At the MACE-MPA-0 (machine-learned potential) level, ordered Ba0.5Sr0.5ZrO3 in Amm2 ((100)-plane biaxial strain: +1.5%) shows a strain energy Es of 5.967 meV atom⁻¹ and a mean in-plane stress σ∥ (positive = tensile) of 3.993 GPa.
According to DFT-PBEsol, CrNb3C2N2 in Cm has a mean bond length between the Cr site and its 6 nearest neighbours of 2.131 Å.
At the PET-OMAD-S (machine-learned potential) level, ordered Ga1.5Al0.5NSb in Pmm2 shows an incompressibility of 76 GPa.
According to SevenNet-0 (machine-learned potential), PdPt3Ge2Si2 in Pm ((001)-plane biaxial strain: +3%) has a strain energy Es of 7.597 meV atom⁻¹ and a mean in-plane stress σ∥ (positive = tensile) of 2.323 GPa.
According to revPBE, ordered W0.5Mo0.5Si2 in C2/m ((001)-plane biaxial strain: -4.5%) has a mean density of states in a window of roughly ±0.2 eV centred on EF of 0.111 states/eV per atom.
At the SevenNet-0+D3(BJ) (machine-learned potential) level, ordered Mg0.5Zn0.5HfO3 in R3 shows an incompressibility of 158 GPa.
According to PET-OMat-S (machine-learned potential), RuHfCaSrO6 in F-43m (remark: without LO-TO splitting) has a highest Γ-point phonon frequency of 832 1/cm.
At the MACE-MPA-0 (machine-learned potential) level, NbSiC2 in P3m1 shows a volume per atom of 12.5 Å^3/atom.
At the SevenNet-0 (machine-learned potential) level, NbHf2TiO8 in Pmmm ((100)-plane biaxial strain: +1.2%) shows a volume per atom of 12.3 Å^3/atom.
According to PET-OMAD-S+D3(BJ) (machine-learned potential), Zn2MgS2Se in P3m1 ((0001)-plane biaxial strain: -1.5%) has a volume per atom of 20.3 Å^3/atom.
According to DFT-r2SCAN, LaYNb2O8 in P2 has a volume per atom of 13.0 Å^3/atom.
According to DFT-PBEsol, a 2D sheet of H2FeO2 (remark: without LO-TO splitting) has a highest Γ-point phonon frequency of 3661 1/cm.
At the SevenNet-0 (machine-learned potential) level, CdTaSe2 in P-6m2 shows a lowest ω_opt(Γ) (< 0 if imaginary) of 37.03 1/cm.
At the DFT (LDA) level, TiMg2GeO6 in R3 (uniaxial strain ε = +0.5% along [0001]) shows an effective mass of electrons of 1.38 m₀.
According to PET-MAD-S 1.6 (machine-learned potential), ordered Si1.5Ge1.5N4 in Pm has a volume per atom of 11.3 Å^3/atom.
According to MACE-MPA-0 (machine-learned potential), MgSiN2 in R3m has a volume per atom of 11.1 Å^3/atom.
According to DFT-HSE06, HgZnS2 in P3m1 has a calculated bandgap energy of 1.06 eV.
At the Tersoff (force field) level, GeSi2 in P-3m1 ((0001)-plane biaxial strain: -1.2%) shows a strain energy Es of 3.916 meV atom⁻¹ and a mean in-plane stress σ∥ (positive = tensile) of -2.541 GPa.
At the AM05 level, Li2PBiO6 in R3 (remark: doubtful) shows a directionally averaged hole effective mass (harmonic mean) of 3.237 m₀.
At the PET-MAD-S 1.6 (machine-learned potential) level, AlGa7P8 in P-6m2 (remark: doubtful: it includes the strain energy of another functional's geometry) shows a formation energy per atom of -0.03 eV atom⁻¹.
At the PET-OMat-S (machine-learned potential) level, Cd5SSe3Te in Imm2 shows a volume per atom of 30.3 Å^3/atom.
At the DFT-PBE level, Al4Ti8CN3 in P2/m ((001)-plane biaxial strain: +1%) shows a volume per atom of 13.6 Å^3/atom.
At the PET-MAD-S 1.6+D3(BJ) (machine-learned potential) level, potassium tetrafluoroaluminate in I-4m2 shows a lowest ω_opt(Γ) (< 0 if imaginary) of -57.60 1/cm.
According to PBE0@PBE, a 2D sheet of WSSe has a calculated bandgap energy of 2.90 eV.